First-principles data

According to r2SCAN meta-GGA, SmPmO2Cl2 (P4mm) has a density of states effective mass for electrons of 0.52 m₀, a N_c at 300 K of 9.5e+18 cm⁻³, an energy difference between the first and second conduction bands of 0.38 eV, a hole effective mass m_h* of 2.1 m₀, a hole DOS mass m_dh of 8.9 m₀ and a N_V (300 K) of 6.7e+20 cm⁻³.
According to r2SCAN meta-GGA, PbSrF4 (P4/mmm) has an in-plane (ab) hole effective mass of 5.2 m₀ and a hole eff. mass (c direction) of 2.1 m₀.
According to r2SCAN+U shifted to the HSE06 gap, MoSrF5 (C2/c) has a refractive index at 589 nm at 63° to the c axis of 1.56, a refractive index n along [010] at λ = 589 nm of 1.57 and a refractive index at 589 nm in a direction 27° from the a axis of 1.60.
According to r2SCAN meta-GGA, ruthenium diselenide (Pnnm) has an effective electron mass in the a direction of 0.45 m₀, an electron mass parallel to the c-axis of 0.46 m₀ and an effective mass of electrons along the crystallographic b axis of 1.6 m₀.
According to r2SCAN meta-GGA, TiPdSn (P63/mmc) has an unscreened free-carrier plasma energy ħω_p of 2.96 eV, a lowest bulk plasmon energy of 14.59 eV, a fraction of incident sunlight absorbed by an opaque specimen of 48 %, a T_vis of a 10 nm film of 26 % and an average interband ε₂ between 800 and 2500 nm of 29.
According to HSE06 hybrid DFT, OsCdAc2O8 (P-1) has a theoretical E_g of 1.85 eV.
At the r2SCAN meta-GGA level, HfAgKS3 (P21/m) shows a hole eff. mass (b direction) of 0.48 m₀, a m*_h (∥ [101]) of 1.5 m₀ and a m_h* at 6° from [10−1] of 46 m₀.
At the r2SCAN meta-GGA level, GaCuPtHf (F-43m) shows an electron occupation of the 4s subshell per gallium atom of 1.2, an occupied Ga 4s band centre relative to E_F of -7.46 eV, an electron occupation of the 4p subshell per gallium atom of 2.6 and an occupied Ga 4p band centre relative to E_F of -3.73 eV.
According to r2SCAN meta-GGA, Nb2Ti2Hf (P21/m) has a Hf-site V_zz of 3.97 ×10²¹ V/m², an asymmetry parameter η of the Hf EFG tensor of 0.39, an absolute value of eQV_zz/h at the hafnium nucleus of 323 MHz and a highest NQR transition frequency for Hf of 68.2 MHz.
According to r2SCAN+U, MnMg2SbO6 (P1) has an elastic constant C11 of 311 GPa, an elastic constant C12 of 126 GPa, an elastic constant C13 of 111 GPa, an elastic constant C22 of 274 GPa, an elastic constant C23 of 97.3 GPa and an elastic constant C33 of 285 GPa.
At the r2SCAN+rVV10 level, hafnium tritelluride (Cmcm) shows a ρ × λ (worst axis) of 349 ×10⁻¹⁶ Ω m².
According to r2SCAN meta-GGA, Na3Y2NpS6 (C2/m) has a theoretical smallest direct gap of 1.14 eV and a theoretical band gap including spin-orbit coupling of 1.01 eV.
At the r2SCAN+U+rVV10 shifted to the HSE06 gap level, CdFe2I2Br6 (P-3) shows an ordinary refractive index at 589 nm of 2.31 and a c-axis refractive index at 589 nm of 4.25.
At the r2SCAN meta-GGA level, Cu2YTbO4 (P-3m1) shows a conduction-band effective mass parallel to the ab plane of 0.75 m₀ and an electron mass parallel to the c-axis of 0.91 m₀.
At the r2SCAN meta-GGA level, FeMn3Hf2 (R-3m) shows a shortest Mn–Fe bond length of 2.53 Å, a shortest Mn–Mn bond length of 2.53 Å and a shortest Hf–Fe bond length of 2.96 Å.
At the r2SCAN meta-GGA level, Ga2Ta3C (P4132) shows a mean Bader atomic volume of tantalum of 14.7 Å3, a mean Bader atomic volume of gallium of 15.8 Å3 and a mean Bader atomic volume of carbon of 11.0 Å3.
According to r2SCAN meta-GGA, AlZn4Cu3Y2 (P-4m2) has an Y-site V_zz of 4.44 ×10²¹ V/m², an asymmetry parameter η of the Y EFG tensor of 0.03, an Al-site V_zz of -1.13 ×10²¹ V/m², an asymmetry parameter η of the Al EFG tensor of 0.00, an absolute value of eQV_zz/h at the aluminum nucleus of 4.00 MHz and a highest NQR transition frequency for Al of 1.20 MHz.
According to r2SCAN+rVV10, Ga5AgBa7Se15 (P31c) has a convex hull distance ΔE_hull of 0.0 meV per atom, an E_coh of 4.24 eV atom⁻¹ and a calculated density of 5.32 g/cm3.
At the r2SCAN+rVV10 level, ordered Cs0.5Li0.5Cl (P4/nmm) shows a compression modulus of 22 GPa.
According to r2SCAN+rVV10, CuLiRb2Cl4 (Fddd) has a V/N of 25.9 Å³ per atom.
At the r2SCAN meta-GGA level, Mn3Sr2As2O2 (I4/mmm) shows a mean Bader atomic volume of strontium of 17.1 Å3, a mean Bader atomic volume of manganese of 13.0 Å3, a mean Bader atomic volume of arsenic of 29.2 Å3 and a mean Bader atomic volume of oxygen of 13.7 Å3.
At the r2SCAN meta-GGA level, RhCoSc2 (Fm-3m) shows a reflectivity (450 nm) of 44 %, a reflectivity (550 nm) of 49 %, a reflectivity (633 nm) of 56 % and a reflectivity (650 nm) of 56 %.
According to r2SCAN meta-GGA, WLa2O6 (Pbca) has a r2SCAN band gap without spin-orbit coupling of 3.39 eV.
At the r2SCAN+rVV10 level, Sn3AsSe2 (C2/c) shows a CIELAB lightness L* of 87, an a* coordinate in CIELAB color space of -4, a b* value of 2 and a CIELAB chroma of 5.